Calculated properties

HSE06 + SOC run on interface of InGaN (In fraction 0.1875) with In₀.₂₅Al₀.₆₈₇₅Ga₀.₀₆₂₅N on GaN(0001) finished: computed bandgap of In₀.₂₅Al₀.₆₈₇₅Ga₀.₀₆₂₅N = 3.50 eV
HSE06 + SOC run on interface of InGaN (In fraction 0.1875) with GaN on GaN(0001) finished: computed bandgap of GaN = 3.22 eV
HSE06 + SOC run on interface of InAlN (In fraction 0.1875) with InAlN (In fraction 0.25) on ZnO(0001) finished: computed bandgap of In₀.₂₅Al₀.₇₅N = 3.56 eV
HSE06 + SOC run on In0.125Al0.375Ga0.5N/Al0.125Ga0.875N on GaN(0001) finished: computed bandgap of Al₀.₁₂₅Ga₀.₈₇₅N = 3.47 eV
HSE06 + SOC run on In0.3125Al0.125Ga0.5625N/Al0.3125Ga0.6875N on ZnO(0001) finished: computed bandgap of Al₀.₃₁₂₅Ga₀.₆₈₇₅N = 3.55 eV